Task: estimate the DFT-HSE06 result for Rh2CoSi (rhodium cobalt silicide) in I4/mmm.
Answer: total magnetic moment per atom 0.58 μB/atom

Task: estimate the DFT-r2SCAN result for RbUF6 in R-3.
Answer: total magnetic moment per atom 0.12 μB/atom

Q: What does DFT-PBEsol give for RuGaCl6 in R-3?
A: The total magnetic moment per atom is 0.12 μB/atom.

Q: What does TM give for Mn2Au3 intermetallic in I4/mmm?
A: The total magnetic moment per atom is 1.63 μB/atom.